Within HSE06, InGa2AlS6 in C2/c is found to have a formation energy of -0.83 eV/atom.
K2SeSO8 in P1 was studied in vdW-DF-cx, where its energy of mixing from KSO4 and KSeO4 in the P-1 structure equals 4.150 meV/atom.